Simulation summary

AlPd$_{3}$ [P6$_{3}$/mmc, no. 194] was studied in LDA (remark: doubtful: it includes the strain energy of another functional's geometry), where its E$_{form}$ equals -0.62 eV/atom.

Zr2GeC [R-3m] was studied in LAK (remark: doubtful: it includes the strain energy of another functional's geometry), where its E$_{form}$ equals -0.77 eV/atom.

Within PBEsol, Hf$_{3}$S$_{8}$Sn [P2, no. 3] is found to have an E$_{form}$ of -1.19 eV/atom.

Within SevenNet-l3i5 (machine-learned potential), Cu$_{2}$O$_{6}$RbSc$_{3}$ [C2/m, no. 12] is found to have an E$_{form}$ of -2.35 eV/atom.

TaNbPt [Fmmm] was studied in HSE06 (remark: doubtful: it includes the strain energy of another functional's geometry), where its E$_{form}$ equals -0.53 eV/atom.

Ag$_{3}$NbSeTe$_{3}$ [R3m, no. 160] was studied in AM05, where its E$_{form}$ equals -0.12 eV/atom.

Within HSE06, Mg2ZnCd3Se4Te2 [Cm] is found to have an E$_{form}$ of -0.86 eV/atom.

NPtTi$_{2}$ [R$\bar{3}$m, no. 166] was studied in r²SCAN, where its E$_{form}$ equals -1.41 eV/atom.

Within rVV10, Br$_{2}$Cl$_{2}$In$_{3}$O$_{4}$Sc [Fmm2, no. 42] is found to have an E$_{form}$ of -1.87 eV/atom.

Within LDA, quaternary Heusler CoFeSiV is found to have an E$_{form}$ of -0.49 eV/atom.

Within PBEsol, Hf$_{2}$N$_{2}$Zr [R$\bar{3}$m, no. 166] is found to have an E$_{form}$ of -1.59 eV/atom.

As$_{3}$Ga$_{7}$P$_{2}$Sb$_{2}$ [R3m, no. 160] was studied in PBEsol, where its E$_{form}$ equals -0.24 eV/atom.

S$_{2}$SnTe$_{2}$Ti [P3m1, no. 156] was studied in r²SCAN+D3(BJ), where its E$_{form}$ equals -0.72 eV/atom.

Within r²SCAN+SOC, BeBi$_{4}$CdGe$_{2}$ [I$\bar{4}$, no. 82] is found to have an E$_{form}$ of 0.22 eV/atom.

Within r²SCAN, La$_{2}$P$_{2}$PdPt [P$\bar{6}$m2, no. 187] is found to have an E$_{form}$ of -1.51 eV/atom.

Cs2ThCl4Br2 [C2/m] was studied in r²SCAN+D3(BJ)+SOC, where its E$_{form}$ equals -2.47 eV/atom.

Within r²SCAN, Au$_{2}$IrRu [I$\bar{4}$m2, no. 119] is found to have an E$_{form}$ of 0.44 eV/atom.

Al$_{2}$AsGa$_{2}$In$_{2}$Sb$_{5}$ [P1, no. 1] was studied in HSE06, where its E$_{form}$ equals -0.28 eV/atom.

Ca2AlGaTa2O10 [C2] was studied in r²SCAN, where its E$_{form}$ equals -3.13 eV/atom.

Ge$_{2}$Hf [Fddd, no. 70] was studied in LDA (remark: doubtful: it includes the strain energy of another functional's geometry), where its E$_{form}$ equals -0.54 eV/atom.

As$_{4}$Ta$_{3}$W [C2, no. 5] was studied in LDA (remark: doubtful: it includes the strain energy of another functional's geometry), where its E$_{form}$ equals -0.44 eV/atom.

AgIrSc$_{2}$ [P4/mmm, no. 123] was studied in MACE-MPA-0 (machine-learned potential), where its E$_{form}$ equals -0.63 eV/atom.

ordered Mg$_{1.5}$Zn$_{0.5}$SnO$_{4}$ [R$\bar{3}$m, no. 166] was studied in SevenNet-l3i5 (machine-learned potential), where its E$_{form}$ equals -2.03 eV/atom.

Within rSCAN, Sr2MgBN3 [P4/mmm] is found to have an E$_{form}$ of -0.90 eV/atom.

Lu$_{2}$MoO$_{6}$ [I$\bar{4}$2m, no. 121] was studied in r²SCAN, where its E$_{form}$ equals -3.11 eV/atom.

ordered TlI$_{0.75}$Cl$_{0.25}$ [Cm, no. 8] was studied in rVV10, where its E$_{form}$ equals -0.95 eV/atom.

CNNbTi [Pmma, no. 51] was studied in LDA (remark: doubtful: it includes the strain energy of another functional's geometry), where its E$_{form}$ equals -1.38 eV/atom.

Within HSE06, AlB2-type TaB2 [P6/mmm] (remark: doubtful: it includes the strain energy of another functional's geometry) is found to have an E$_{form}$ of -0.72 eV/atom. In experiments on TaB2 (P6/mmm), the formation enthalpy is -209.2 kJ/mol (hexagonal, 298 K).

InNiRuSc [F$\bar{4}$3m, no. 216] was studied in optPBE-vdW, where its E$_{form}$ equals -0.38 eV/atom.

Within HSE06, Ba$_{2}$MgO$_{6}$Se [Fm$\bar{3}$m, no. 225] is found to have an E$_{form}$ of -2.11 eV/atom.

Within vdW-DF-cx, AgHfPdZn [F$\bar{4}$3m, no. 216] is found to have an E$_{form}$ of -0.35 eV/atom.

Within LDA, PtS$_{3}$TeZr [P3m1, no. 156] (remark: doubtful: it includes the strain energy of another functional's geometry) is found to have an E$_{form}$ of -0.88 eV/atom.